Compound	Space group	Functional	Result
Ta₄BTe₅	C2/m	r2SCAN	elastic constant C11 78.1 GPa; elastic constant C12 12.6 GPa; elastic constant C13 25.4 GPa; elastic constant C22 155 GPa; elastic constant C23 43.8 GPa; elastic constant C33 137 GPa
AlIr₂HfLa	I4̄m2	r2SCAN	elastic constant C11 162 GPa; elastic constant C12 126 GPa; elastic constant C13 118 GPa; elastic constant C33 193 GPa; elastic constant C44 6.6 GPa; elastic constant C66 44.1 GPa
C₂₀H₁₂N₂O₄Pb	P1̄	r2SCAN+rVV10	elastic constant C24 1.1 GPa; elastic constant C25 -1.2 GPa; elastic constant C26 -13.6 GPa; elastic constant C34 5.3 GPa; elastic constant C35 -2.5 GPa; elastic constant C36 -0.1 GPa
Sn₂PdRhCa	P4/nmm	r2SCAN	elastic constant C11 125 GPa; elastic constant C12 70.1 GPa; elastic constant C13 80.4 GPa; elastic constant C33 142 GPa; elastic constant C44 27.7 GPa; elastic constant C66 44.6 GPa
AgPd₄Mo	Pmmm	r2SCAN	elastic constant C44 95.5 GPa; elastic constant C55 39.6 GPa; elastic constant C66 102 GPa
Zn₃CuTa₂	P6₃/mmc	r2SCAN	elastic constant C11 299 GPa; elastic constant C12 99.9 GPa; elastic constant C13 119 GPa; elastic constant C33 295 GPa; elastic constant C44 90.6 GPa
RuCrF₆	R3̄	r2SCAN+U	elastic constant C11 87.5 GPa; elastic constant C12 3.7 GPa; elastic constant C13 44.2 GPa; elastic constant C33 110 GPa; elastic constant C44 65.9 GPa; elastic constant C14 -31.8 GPa
IrRh₂Se₆	C2/m	r2SCAN	elastic constant C46 -4.6 GPa
Mn₃WZr₂	R3̄m	r2SCAN	elastic constant C11 249 GPa; elastic constant C12 72.7 GPa; elastic constant C13 87.2 GPa; elastic constant C33 289 GPa; elastic constant C44 58.4 GPa; elastic constant C14 0.2 GPa
molybdenum digermanide	P6₂22	r2SCAN	elastic constant C11 320 GPa; elastic constant C12 69.1 GPa; elastic constant C13 115 GPa; elastic constant C33 371 GPa; elastic constant C44 113 GPa
niobium(IV) sulfide	Cmcm	r2SCAN+rVV10	elastic constant C11 196 GPa; elastic constant C12 63.0 GPa; elastic constant C13 8.6 GPa; elastic constant C22 191 GPa; elastic constant C23 9.3 GPa; elastic constant C33 45.1 GPa
Ga₂Te₂Se	Cc	r2SCAN+rVV10	elastic constant C46 1.3 GPa
Mn₃O₅B	Pbam	r2SCAN+U	elastic constant C11 292 GPa; elastic constant C12 139 GPa; elastic constant C13 100 GPa; elastic constant C22 252 GPa; elastic constant C23 110 GPa; elastic constant C33 232 GPa
Sr2AgZn3Ge4	P-4m2	r2SCAN	elastic constant C11 100 GPa; elastic constant C12 41.0 GPa; elastic constant C13 49.0 GPa; elastic constant C33 111 GPa; elastic constant C44 37.8 GPa; elastic constant C66 33.6 GPa
Hf6AuGa	Pm-3	r2SCAN	elastic constant C11 253 GPa; elastic constant C12 58.4 GPa; elastic constant C44 54.6 GPa
Pd₃MnAg₃O₈	C2/m	r2SCAN	elastic constant C46 -1.0 GPa
OsSbSe	P2₁/c	r2SCAN	elastic constant C46 -24.5 GPa
Pd₈MgSb₂	Immm	r2SCAN	elastic constant C11 195 GPa; elastic constant C12 129 GPa; elastic constant C13 129 GPa; elastic constant C22 186 GPa; elastic constant C23 115 GPa; elastic constant C33 169 GPa
Ba2Pt7O18	P-1	r2SCAN	elastic constant C44 85.2 GPa; elastic constant C55 71.6 GPa; elastic constant C66 78.3 GPa; elastic constant C14 6.9 GPa; elastic constant C15 -27.0 GPa; elastic constant C16 -4.0 GPa
CuLaTeSe	P2₁/c	r2SCAN+rVV10	elastic constant C46 -1.3 GPa
PtRhNiZr	Pmmm	r2SCAN	elastic constant C44 142 GPa; elastic constant C55 125 GPa; elastic constant C66 122 GPa
InAuSr	Pnma	r2SCAN	elastic constant C44 38.1 GPa; elastic constant C55 16.3 GPa; elastic constant C66 16.6 GPa
RuWB₄	P6̄m2	r2SCAN	elastic constant C11 531 GPa; elastic constant C12 199 GPa; elastic constant C13 120 GPa; elastic constant C33 947 GPa; elastic constant C44 237 GPa
C₆H₁₀CuN₈O₆	P1̄	r2SCAN+rVV10	elastic constant C11 39.9 GPa; elastic constant C12 22.3 GPa; elastic constant C13 32.4 GPa; elastic constant C22 26.9 GPa; elastic constant C23 33.2 GPa; elastic constant C33 108 GPa